Cd$_3$Mg$_3$S$_5$Te (space group P3m1), shear strain of +4.5% between the [0001] and [1-100] directions by PBEsol -> mean distance to the nearest neighbour 2.498 Å, shortest distance from Cd to its first shell of neighbours 2.509 Å, longest distance from Cd to its first shell of neighbours 2.810 Å